Calculated properties

RbZn4P3 (R-3m, no. 166); DFT (r2SCAN); directionally averaged hole effective mass (harmonic mean): 0.253 m₀
GeSiCSn (I212121), +2% uniaxial strain along [010]; DFT (PBEsol) (remark: doubtful); directionally averaged hole effective mass (harmonic mean): 0.467 m₀
ordered In0.6Al0.4P0.6Sb0.4 (Imm2, no. 44); DFT (r2SCAN); directionally averaged hole effective mass (harmonic mean): 0.203 m₀
delafossite CuInO2 (R-3m), +3.38% shear strain between [0001] and [11-20]; PBEsol+D3 (remark: doubtful: the gap is so narrow that the bands may be inverted); directionally averaged hole effective mass (harmonic mean): 3.334 m₀
PtN2 (Pa-3, no. 205), -1.5% biaxial strain parallel to (111); N12; directionally averaged hole effective mass (harmonic mean): 0.273 m₀; E_strain: 7.427 meV atom⁻¹; average in-plane stress (tensile positive): -8.422 GPa
CuS2C2O6H6 (P-1, no. 2); PBEsol+SOC (remark: doubtful); directionally averaged hole effective mass (harmonic mean): 4.127 m₀
tetragonal WO3 (P4/nmm, no. 129), shear strain of +6.75% between the [100] and [001] directions; vdW-DF3-opt2 (remark: doubtful); directionally averaged hole effective mass (harmonic mean): 1.671 m₀
SrMgO4 (C2, no. 5); mBJ; directionally averaged hole effective mass (harmonic mean): 2.268 m₀
ordered In0.5Al0.5Se (I-42d, no. 122), at a pressure of 2 GPa; WC; directionally averaged hole effective mass (harmonic mean): 0.408 m₀
CsNaInBi (R3m, no. 160); HLE17; directionally averaged hole effective mass (harmonic mean): 0.517 m₀
Ge2H6O2S (Cmcm, no. 63); TPSS; directionally averaged hole effective mass (harmonic mean): 1.615 m₀
Rb2SBr4 (I4/mmm, no. 139), shear strain of +4.5% between the [100] and [001] directions; rSCAN (remark: doubtful); directionally averaged hole effective mass (harmonic mean): 6.672 m₀
ordered Mg0.5Zn0.5Se0.25Te0.75 (P3m1, no. 156); DFT (r2SCAN); directionally averaged hole effective mass (harmonic mean): 0.370 m₀
CaMgV2O7 (C2, no. 5); DFT (PBEsol); directionally averaged hole effective mass (harmonic mean): 3.962 m₀; Voigt–Reuss–Hill shear modulus: 30.12 GPa; Young's modulus (Voigt–Reuss–Hill average): 80.70 GPa; Poisson's ratio (Voigt–Reuss–Hill average): 0.340; polycrystalline P-wave velocity: 6.236 km s⁻¹
SiH4 (I-43m, no. 217), -2.4% biaxial strain parallel to (111); r²SCAN+rVV10 (remark: doubtful); directionally averaged hole effective mass (harmonic mean): 1.218 m₀
CaBAsO5 (P3121, no. 152); mTASK (remark: doubtful); directionally averaged hole effective mass (harmonic mean): 1.367 m₀
cubic perovskite PbTiO3; DFT (r2SCAN); directionally averaged hole effective mass (harmonic mean): 0.452 m₀
C26H26S2 (P-1, no. 2), at a pressure of 2 GPa; DFT-LDA; directionally averaged hole effective mass (harmonic mean): 1.383 m₀
ordered IrSnSe0.5S0.5 (Pc, no. 7), +2.4% biaxial strain parallel to (010), zero out-of-plane strain; DFT (PBEsol) (remark: doubtful); directionally averaged hole effective mass (harmonic mean): 0.338 m₀
PbSrPBr (R3m, no. 160); rev-vdW-DF2; directionally averaged hole effective mass (harmonic mean): 0.733 m₀
Cd3Se2Te (P3m1, no. 156); DFT (r2SCAN); directionally averaged hole effective mass (harmonic mean): 0.230 m₀
Cs2NaScCl6 double perovskite, +2% biaxial strain parallel to (001); DFT-LDA (remark: doubtful); directionally averaged hole effective mass (harmonic mean): 1.504 m₀
Ba2TiO2S2 (P21/m, no. 11); DFT (r2SCAN) (remark: doubtful); directionally averaged hole effective mass (harmonic mean): 2.004 m₀
SrCaMgPAs (Cmc21), +2.4% biaxial strain in the (100) plane; PBEsol+D3(BJ); directionally averaged hole effective mass (harmonic mean): 0.393 m₀
C2I4O2Pt2 (C2/c, no. 15); HSE06+D3(BJ) (remark: doubtful); directionally averaged hole effective mass (harmonic mean): 1.735 m₀
In5AlP6 (Pm); DFT (r2SCAN); directionally averaged hole effective mass (harmonic mean): 0.218 m₀
cubic BaZrO3 (Pm-3m), -2% biaxial strain in the (110) plane; GLLB-SC; directionally averaged hole effective mass (harmonic mean): 1.365 m₀
Nb2Sn3S10 (C2/m, no. 12), shear strain of +4.5% between the [010] and [100] directions; optB88-vdW (remark: doubtful); directionally averaged hole effective mass (harmonic mean): 0.876 m₀
SrSnO3 (Imma, no. 74), +1.2% [010] uniaxial strain; mTASK (remark: doubtful); directionally averaged hole effective mass (harmonic mean): 1.623 m₀
Rb2Li2ZrS4 (C222); DFT (PBEsol); directionally averaged hole effective mass (harmonic mean): 1.184 m₀; Voigt–Reuss–Hill shear modulus: 10.37 GPa; Young's modulus (Voigt–Reuss–Hill average): 26.29 GPa; Poisson's ratio (Voigt–Reuss–Hill average): 0.268; polycrystalline P-wave velocity: 3.398 km s⁻¹
Ga6PAs5 (C2, no. 5), +3% strain along [100], no Poisson relaxation; DFT (r2SCAN); directionally averaged hole effective mass (harmonic mean): 0.147 m₀; E_strain: 8.287 meV atom⁻¹; uniaxial stress (tension positive): 3.870 GPa
C4H11NO2Te (Pmn21, no. 31); TASK; directionally averaged hole effective mass (harmonic mean): 1.673 m₀